formula, symmetry, system, method, remark, result
Sb2AlNAs2, "P3m1, #156", -, r2SCAN+SOC, -, density of states within about 0.2 eV of the Fermi level 0.362 states/eV per atom
SrCu4As2, R-3m, -, r2SCAN+SOC, -, density of states within about 0.2 eV of the Fermi level 0.202 states/eV per atom
GaSbAs2, "R-3m, #166", -, LDA+SOC, -, density of states within about 0.2 eV of the Fermi level 0.336 states/eV per atom; mean Fermi velocity 11.92 10⁵ m/s
Ti6Ga2C, "P4/mmm, #123", uniaxial strain ∥ [001]: -2%, rMS-RPBEl, -, density of states within about 0.2 eV of the Fermi level 0.983 states/eV per atom
In2TiH6, "C2/m, #12", -, r2SCAN, -, density of states within about 0.2 eV of the Fermi level 0.271 states/eV per atom
BaZnAl3, "I4mm, #107", -, MS-PBEl, -, density of states within about 0.2 eV of the Fermi level 0.333 states/eV per atom
TaMo2Mn, "Immm, #71", -, PBEsol, -, density of states within about 0.2 eV of the Fermi level 0.686 states/eV per atom; mean Fermi velocity 5.198 10⁵ m/s; shear modulus (Hill average) 106.8 GPa; Young's modulus (Hill average) 282.2 GPa; Poisson's ratio (Hill average) 0.321; longitudinal speed of sound in a polycrystal 5.790 km/s
CoPdAu2In, P3m1, -, r2SCAN, not the ground state, density of states within about 0.2 eV of the Fermi level 0.477 states/eV per atom; spin polarisation near the Fermi level -27.87 %; largest spin moment on one atom 2.125 μB
TiCuAl, "Immm, #71", -, SCAN, -, density of states within about 0.2 eV of the Fermi level 0.883 states/eV per atom
SrSi2, "P4/nmm, #129", -, r2SCAN, -, "density of states within about 0.2 eV of the Fermi level 0.492 states/eV per atom; Drude plasma energy (mean over directions) 5.131 eV; Drude plasma energy (in the basal plane) 5.995 eV; Drude plasma energy (along c) 2.667 eV; resistivity times mean free path, ρλ (mean over directions) 14.72 10⁻¹⁶ Ω m²; resistivity times mean free path, ρλ (in the basal plane) 11.38 10⁻¹⁶ Ω m²"
Zr2MoRu, "Fm-3m, #225", -, PBEsol+SOC, -, density of states within about 0.2 eV of the Fermi level 1.078 states/eV per atom; mean Fermi velocity 4.408 10⁵ m/s
Sr2MnO2Cl2, "I4/mmm, #139", "uniaxially strained by +1.6% along [001], zero transverse strain", LDA, -, density of states within about 0.2 eV of the Fermi level 0.339 states/eV per atom; spin polarisation near the Fermi level -73.76 %; largest spin moment on one atom 3.833 μB
TaV3CN, "Imm2, #44", fixed TaMo3CN cell, OFR2, -, density of states within about 0.2 eV of the Fermi level 0.962 states/eV per atom
La3Te2S, "P-3m1, #164", at 6 GPa, HSE06, -, density of states within about 0.2 eV of the Fermi level 0.481 states/eV per atom
Co5Ni, "P4/mmm, #123", fixed Rh5Ni cell, PBEsol, -, density of states within about 0.2 eV of the Fermi level 1.370 states/eV per atom; spin polarisation near the Fermi level -74.34 %; largest spin moment on one atom 1.876 μB
TiCu3Al4, "P4/mmm, #123", -, rVV10, -, density of states within about 0.2 eV of the Fermi level 0.445 states/eV per atom
Ir5Si, Cmmm, on the lattice of Co5Si, optB88-vdW, -, density of states within about 0.2 eV of the Fermi level 0.514 states/eV per atom
BaAgSn3, I4mm, -, WC, -, density of states within about 0.2 eV of the Fermi level 0.268 states/eV per atom
TiCu, Pmma, -, v2-sregTM, -, density of states within about 0.2 eV of the Fermi level 0.967 states/eV per atom; mean Fermi velocity 3.040 10⁵ m/s; spin polarisation near the Fermi level 0.39 %; largest spin moment on one atom 0.250 μB
ZrZnAg, P4/nmm, -, r2SCAN, -, "density of states within about 0.2 eV of the Fermi level 0.592 states/eV per atom; Drude plasma energy (mean over directions) 4.595 eV; Drude plasma energy (in the basal plane) 4.647 eV; Drude plasma energy (along c) 4.488 eV; resistivity times mean free path, ρλ (mean over directions) 11.98 10⁻¹⁶ Ω m²; resistivity times mean free path, ρλ (in the basal plane) 11.47 10⁻¹⁶ Ω m²"
SrZn, "Cmcm, #63", -, SG4, -, density of states within about 0.2 eV of the Fermi level 0.909 states/eV per atom; mean Fermi velocity 3.666 10⁵ m/s
MoPdNi2Ge2, P4mm, "-1.5% uniaxial strain along [001], other dimensions held", TPSS, -, density of states within about 0.2 eV of the Fermi level 0.814 states/eV per atom
Ti2NbSi2, "P4/mbm, #127", -, r2SCAN+SOC, -, density of states within about 0.2 eV of the Fermi level 0.444 states/eV per atom
Ni3InSn2, "P6/mmm, #191", -3% isotropic strain within the (0001) plane, HSE06, -, "density of states within about 0.2 eV of the Fermi level 0.232 states/eV per atom; energy relative to the unstrained cell 25.25 meV/atom; mean in-plane stress, positive in tension -8.582 GPa"